First-principles data

Compound & Space group & Method & Polarization-dependent reflectance difference (1550 nm) [points] \\
\hline
Mg2ScS3 & P63/mmc & r²SCAN+rVV10 & 24 \\